When RuMn3TiP4 [Pmc2_1] is calculated with r2SCAN+rVV10 (remark: the magnetic order is undecided), the magnetic moment is 0.0 μB per atom.
We ran r2SCAN meta-GGA on RuAl5O9 [P321] and found that its magnetic moment is 0.0 μB per atom.